According to rev-vdW-DF2, the reaction CCHCHCHO* → CCHCHCO* + H* on Pt(111) (remark: not checked against measurements) has a reaction energy E_rxn, non-interacting separate adsorbates of -0.46 eV.
At the r²SCAN+rVV10 level, wurtzite ZnO with 16.7% Mn on the cation sublattice (zero stress, one Zn40Mn8O48 SQS supercell, coherent switching path through the planar layered-hexagonal structure) (remark: not checked against measurements; a structure has almost no gap, so the k-mesh may be too coarse; an electronic state is unsure; sensitive to the k-mesh or electronic state) shows a transition-state energy for polarization switching, relative to the initial polar state of 88.9 meV per formula unit and an energy of the switched state relative to the initial state, with the dopant sites unchanged of 0.0 meV per formula unit.
At the r2SCAN level, a Ga atom (bonded to 5 O; to 4 O without the defect; 3.87 Å from the defect) at interstitial H (charge -1; as H on metal; nearest metals Zn at 1.6 Å, In at 2.0 Å, Zn at 2.4 Å, Zn at 2.6 Å and Zn at 3.2 Å) in a-In–Ga–Zn–O with cation ratio In:Ga:Zn = 5:1:6 (remark: such values missed their lab check; a learned potential made the glass; usually not the lowest form at this charge; includes a lasting rearrangement of the glass) shows a ⁷¹Ga quadrupolar coupling constant C_Q of -15.7 MHz and a quadrupolar asymmetry parameter ηQ of 0.15.
According to r²SCAN on r²SCAN+rVV10 geometries, a C atom (bonded to H, O and 2 C) of intact adsorbed AlMe2(OiPr) on bare MgO(100) (coverage 0.71 per nm²) has a ground-state Bader charge of C of 0.65 e, a q_Bader(C) with the core hole (hole charge included) of -0.51 e and a Bader electron gain ΔN of the adsorbate in response to core ionization (overestimates the transferred charge) of 0.10.
According to HSE06 at r²SCAN's lattice, a complex of a Si dopant on a Zr site and a Nb dopant on a Zr site in monoclinic ZrO2 (charge +1, C1 symmetry, local vibrational mode: the 2nd highest of 2, mainly a stretch of O-Si) (remark: its lab check passed, but had no case like this) has a harmonic wavenumber of 876 cm⁻¹.
At the DD-PBE0 level, one F atom replacing one O atom in amorphous In-Ga-Zn oxide (In:Ga:Zn atomic ratio 1:3:2) (O site originally coordinated by two Ga (1.86, 1.89 Å) and one In (2.19 Å), Fermi level at the CBM, referenced to ½F2 and ½O2) (remark: a learned potential made the glass; not checked against measurements; one site in one model) shows an energy required to form the defect in charge state +1 of 0.22 eV.
According to r²SCAN+rVV10, the etch step NF3(g) → 3 F (each on 1 Ga) + N (on 1 N), which frees N2, with the surface's Ga-N formed, and Ga-N and Ga-N parted (NF3 breaking its N-F bond) on bare (10-10) surface of GaN (0.99 nm² supercell) (remark: charges from the smooth valence density) has an atoms-in-molecules charge on the reacting gallium atom in the transition structure of 1.63 e and an atoms-in-molecules charge on the reacting fluorine atom in the transition structure of -0.43 e.
According to ωB97M-V//ωB97X-D3(BJ), the prereaction complex for gas-phase formation of WCl3F2 and HCl from WCl4F and HF by protonolysis (multiplicity = 2) (remark: not checked against measurements; strong spin-orbit coupling is left out) has a ΔH_298 with respect to the isolated reactants of -29.4 kJ/mol.
At the r²SCAN-D4//ωB97X-D3(BJ) level, gaseous Sc(allyl)3 (name: tris(allyl)scandium) (remark: not checked against measurements) shows an IE_v of 7.10 eV, an IP_ad of 7.00 eV, an adiabatic electron affinity of 0.57 eV and a vertical detachment energy of the anion of 0.71 eV.
At the rev-vdW-DF2 level, the band of the bend of OH bonded to Si (mixed with the Si-O stretch of OH bonded to Si; motion of the slab's own bonds; one mode per cell) at the reacting site after the step Hf-O-H* + SiMe3(NMe2) → Hf-O-SiMe3* + HNMe2 (earlier: HfCl4 binds at O-H and loses Cl as HCl, then H2O replaces the grafted group's Cl with OH, releasing HCl (three times)) on SiO2(101) (α-cristobalite, 4.9 single silanols/nm²) (1.6 nm² supercell) (remark: such values missed their lab check in r2SCAN+rVV10; another conformer than in r2SCAN+rVV10; the product may have lower forms) shows a harmonic wavenumber of 1039 cm⁻¹.
At the RPBE on r²SCAN geometries level, a Mg interstitial in Ta2C (tantalum carbide) in P-3m1, #164 (remark: not checked against measurements) shows a heat of solution of Mg from bulk magnesium of 7.03 eV.
According to r2SCAN, a complex of a vacancy on the Ti sublattice and a C interstitial in TiSi2 (titanium silicide) in Fddd, #70 (in a hole beside the vacant site, with a the shortest axis and c the longest) has a relaxation volume V_rel calculated with a supercell of 192 lattice sites of 0.8 Å³, a d_min(defect–Si) of 1.89 Å, a distance from the C defect atom to the center of the vacant site of 2.71 Å and a Q_Bader(C), defect atom of -2.74 e.
At the rev-vdW-DF2 level, an ordered monolayer of the aminosilane C8H21NSi (O-H* + R-SiMe2(NMe2) → O-SiMe2R* + HNMe2, R = butyl) on Si(111), with one OH on each top Si atom (packing density 3.13 molecules/nm², 2 per supercell) (remark: not checked against measurements) shows a ΔE_rxn per molecule (vs uncoated surface + gas, negative if favourable) of -0.69 eV and an area-normalized reaction energy with respect to the uncoated substrate and the vapor (negative values favorable) of -2.2 eV/nm².
At the r2SCAN level, a Ga atom (neighbours O at 1.81, 1.85 and 1.88 Å; H at 1.56 Å; nearest metal Ga at 3.08 Å; 1.56 Å from the defect) at an O vacancy holding one H (charge 0; as H on metal; the missing O was bonded to 3 Ga; nearest metals Ga at 1.9 Å, Ga at 2.1 Å, Ga at 2.3 Å, Ga at 3.1 Å and Ga at 3.1 Å) in am-Ga2O3 (remark: a learned potential made the glass; this form is never the stable one in HSE06) shows a s contribution to the local spin moment in the PAW sphere of 0.020 electrons, a p-projected spin density integrated over the atomic PAW sphere of 0.018 electrons and an on-site d spin population (PAW sphere) of 0.001 electrons.
At the rev-vdW-DF2//r²SCAN+rVV10 level, the removal of one surface atom as H2O(g) on hexagonal La2O3(0001) dosed from the pristine state to 11.6 adsorbed HBr per nm² (surface unit cell of 1.20 nm²) (remark: not checked against measurements; a rebuilt layer, which a real surface needn't reach; an upper bound) shows an E_removal (easiest site found, any ligands from the surface) of 1.20 eV.
According to transition-state theory with Eckart tunneling on PW6B95-D3(BJ)//ωB97X-D3(BJ), the gas-phase protolysis Sc(Me-amd)Cp2 + N2H4 → Sc(Me-amd)(NH2NH)Cp + CpH (Me-amd: N,N'-dimethylacetamidinate) (remark: the same calculation in ωB97M-V missed its lab check on rates) has a log10 k_HPL at 100 °C (k in cm³/molecule/s) of -29.1, a log10 k_HPL at 200 °C (k in cm³/molecule/s) of -26.2, a log10 k_HPL at 300 °C (k in cm³/molecule/s) of -24.3 and a log10 k_HPL at 400 °C (k in cm³/molecule/s) of -22.9.
According to LDA, non-polar orthorhombic (Pbcn) HfO2 with N on 1.56% of the anion sites and H on 1.56% of the anion sites (fully relaxed Hf32O62NH supercell) (remark: not checked against measurements) has an energy difference from the polar Pca2_1 phase, E − E(Pca2_1) of 135.8 meV per formula unit.
At the HSE06 on r²SCAN geometries level, an O atom (bonded to 3 In; to 4 In without the defect; 3.99 Å from the defect) at interstitial H (charge -1; as a hydroxyl; nearest metals In at 2.5 Å, In at 2.5 Å, In at 2.6 Å, In at 2.8 Å and In at 3.2 Å) in a-In-Ga-O (cation ratio In:Ga = 3:1) (remark: such values missed their lab check; a learned potential made the glass; metals trap two of the electrons, and in HSE06 such forms are almost never as stable as charge +1; includes a lasting rearrangement of the glass) shows a ¹⁷O quadrupolar coupling constant C_Q of -2.25 MHz.
According to harmonic transition-state theory on r²SCAN+rVV10//rev-vdW-DF2, the reaction cyclo[CH(SiI2)CHCHCHCH]* → (Cp)* + SiI2* on Si-terminated Mo5Si3(110) (remark: the same calculation in rev-vdW-DF2 missed its lab check on barriers) has a log10 of the rate constant of the forward reaction in s⁻¹ at 200 °C of 3.0, a log10 of the rate constant of the forward reaction in s⁻¹ at 300 °C of 4.9, a log10 of the rate constant of the forward reaction in s⁻¹ at 400 °C of 6.2 and a 300 °C reverse rate constant per site at unit coverages, log10(k/s⁻¹) of 6.4.
According to TASK on r²SCAN+rVV10 geometries, (001)-oriented polar orthorhombic ZrO2 (space group Pca2_1) between short-circuited (110)-oriented molybdenum electrodes (8 cation planes thick, bcc Mo strained to fit the film, abrupt single-domain model, polarization counted from cubic fluorite, with 1/2 O removed and 1/2 N added for each outermost cation at its top interface, at the bottom electrode) (remark: the same calculation in r2SCAN+rVV10 missed its lab check; includes any change in the interface's bonding) has a ΔΦB for electrons (P away from electrode − P toward electrode) of -0.05 eV.
According to r2SCAN, a Zn atom (bonded to 4 O; 3.92 Å from the defect) at interstitial H (charge -1; as H on metal; nearest metals Zn at 1.6 Å, Zn at 1.7 Å, Zn at 2.9 Å, Zn at 3.1 Å and Ga at 3.2 Å) in a-Ga-Zn-O (cation ratio Ga:Zn = 1:2) (remark: not checked against measurements; a learned potential made the glass; usually not the lowest form at this charge; without the cell's charged background, about 0.2 eV higher per unit of positive charge; with the core hole its sign may differ) has an initial-state Zn 1s binding energy relative to the average for zinc in the defect-free film of -0.34 eV and an initial-state contribution to the Zn 1s binding energy shift, referenced to the same atom with no defect present of -0.30 eV.
At the TASK on r²SCAN geometries level, MgZnO2 (Pmc21) with Ga on 6.25% of the Zn sites (1.3×10²¹ cm⁻³) (ordered alloy, periodic array of neutral dopants, at the undoped r2SCAN lattice, no spin-orbit coupling) (remark: not checked against measurements) shows a Fermi level position with respect to the conduction band edge (EF − Ec) of 1.023 eV.
At the RPBE//rev-vdW-DF2 level, the SiBrCl3* → SiCl3* + Br* step on ZrSi2(021) with Si termination and axes c < a < b (remark: DFT didn't follow the whole path) shows a transition-state energy relative to the gas-phase reactant of 0.87 eV.
At the PBEsol level, polar o-HfO2 with 6.25% of the cations replaced by Ba and 3.12% of the O sites left vacant as compensation ((001) film, 0% biaxial strain, Hf30Ba2O62 SQS cell, homogeneous polarization switching via Pbcm with O crossing the cation planes) (remark: not checked against measurements) shows a transition-state energy for polarization switching, relative to the initial polar state of 140.0 meV per formula unit, an energy of the switched state relative to the initial state, with the dopant sites unchanged of 0.0 meV per formula unit and a spontaneous polarization Ps (half the switched charge along c) of 61.6 μC/cm².
At the r²SCAN+rVV10//rev-vdW-DF2 level, BH3* dissociation to BH2* + H* on F/Mo(321) with 10.8 F atoms/nm² (1.11 nm² surface supercell) (remark: the same calculation in rev-vdW-DF2 missed its lab check on clean surfaces' barriers) shows a transition-state energy relative to the separately adsorbed products of 0.21 eV and a change in apparent activation energy relative to the clean surface, both measured from the gas phase of 1.48 eV.
According to r2SCAN, an unsupported 2.99-nm-thick nanosheet with (0001) faces, made of Cu2Al3 intermetallic in P-3m1, #164 (30 atomic planes, both surfaces ending in Al 0.95 Å above the adjacent Cu plane as cut, current in the [11-20] direction at 300 K, from atomic-sphere projections) (remark: magnetic here, unlike the bulk, perhaps spuriously; another spin state competes) has a G_surf/G_total (ballistic, surface states having over 75% of their weight within 5 Å of the surface) of 1 %.
According to HSE06, Sb on Sn's site next to a vacancy of O in rutile SnO2 in P42/mnm (in its lowest form at each charge) (remark: not checked against measurements) has a relaxation volume for q = +1, EF at the VBM of 1.2 Å³, a relaxation volume ΔV_rel of the +1 charge state, Fermi energy at the conduction band edge of 10.0 Å³, a rate of change of the formation energy with equibiaxial tensile strain in (001), charge +1, Fermi level at the top of the valence band of -45 meV/% and a strain coefficient of the formation energy for uniaxial stress along [100], tension positive, charge state q = +1, EF = VBM of -9 meV/%.
According to HSE06, interstitial O near the interface of amorphous HfO2 on amorphous InGaZn4O7 (0.5 Å into the amorphous InGaZn4O7 from interface 1, bonded to 2 O at charge +2, bonded to 2 Hf + 1 Zn at charge -2) (remark: one site in one model; a metastable level; the defect moves or rebonds away from this site; this method missed its lab check) has a (0/-1) charge transition level above the a-InGaZn4O7 VBM of 2.19 eV, a CTL (0/-1) depth below the a-InGaZn4O7 CBM of 0.28 eV, a (0/-1) charge transition level above the a-HfO2 VBM of 1.93 eV and a CTL (0/-1) depth below the a-HfO2 CBM of 3.62 eV.
According to r²SCAN with a full core hole, an O atom (neighbours Ga at 1.75 Å (which has 3 O), Ga at 1.90 Å (4 O), Zn at 1.96 Å (4 O); 2.95 Å from the defect) at an O vacancy (charge +2; the missing O was bonded to 2 In and 1 Ga; nearest metals In at 2.4 Å, Ga at 2.5 Å, In at 2.6 Å, Ga at 3.2 Å and In at 3.4 Å) in amorphous InGaZnO4 with a low mass density of 5.24 g cm⁻³ (remark: such values missed their lab check; a learned potential made the glass) has a chemical shift of the O K absorption edge onset vs. the same atom with the defect absent of -1.53 eV and an O K-edge XANES centroid shift (same atom, with defect minus without) of 0.00 eV.
At the r²SCAN+rVV10 level, the reaction Si-N + HBr → Si-Br + H-N of one molecule with one Si-N bond in Si4O5N2 in non-crystalline form (in the product structure for one 1.62 Å bond of the attacked SiN4 unit, selected for low transition-state energy, the leaving N bridging 2 Si at an angle of 142°) (remark: a learned potential made the glass; the attacked bond doesn't fully break) shows a Bader atomic charge Q of the attacked silicon centre of 3.02 e, a partial charge (Bader) on the leaving N of -1.96 e, a net Bader charge on the reacting molecule's Br of -0.68 e and a Bader charge on the transferred H atom of 0.44 e.
At the HSE06 level, a complex of a Nb dopant on a Hf site and a Ca dopant on a Hf site in monoclinic HfO2 in P2_1/c, #14 (charge 0, spin 1/2, about C1 symmetry, nucleus: Hf with 7 O at 2.04 to 2.20 Å, 2.09 Å from the atom with the most spin) (remark: this charge is never the stable one) shows a Voronoi spin population of the atom of -0.017 electrons, an atomic s spin population ρs (PAW sphere) of -0.001 electrons, a p-projected spin magnetization within the atom's PAW sphere of -0.001 electrons and an integrated d spin density inside the atomic PAW sphere of -0.018 electrons.
At the r²SCAN on r²SCAN+rVV10 geometries level, a C atom (in C8H13Pt; bonded to H, 2 C and Pt; one of 4 alike) of the adsorbed product of the step Pt(MeCp)Me3 → Pt(MeCp)Me2* + Me* on adsorbate-free Rh(111) (surface coverage 1.01 nm⁻²) (remark: the product may have lower forms) shows a ground-state Bader charge of C of -0.10 e and a spread of the C 1s initial-state shifts across like atoms (highest minus lowest) of 0.42 eV.